With SevenNet-l3i5 (machine-learned potential), we obtain for GeO$_8$Si$_3$ [P321] (P321 ordered phase, 12% dissimilar pairs) an energy relative to the P3 ordering of -4.314 meV per atom.